[ωB97X-D3(BJ)] gaseous Pd(hfac)⁻, singlet, anion of: (hexafluoroacetylacetonato)palladium: minimum center–ligand bond length r(Pd–O) = 2.401 angstrom, longest Pd–O distance from the central atom to a ligand = 2.414 angstrom, O–Pd–O angle = 76 deg